{"compound": "monoclinic HfO2", "space_group": "P21/c", "system": "Sn on Hf's site next to interstitial Cu, charge 0, spin 1/2, about C1 symmetry, nucleus: Cu with 3 O at 1.97 to 2.03 Å, 1 Sn at 2.45 Å and 2 Hf at 2.75 Å, part of the defect, 2.45 Å from the atom with the most spin", "method": "HSE06", "remark": "not checked against measurements; this charge is never the stable one", "quadrupole coupling eQVzz/h of ⁶³Cu [MHz]": -32.7, "field-gradient asymmetry η": 0.71}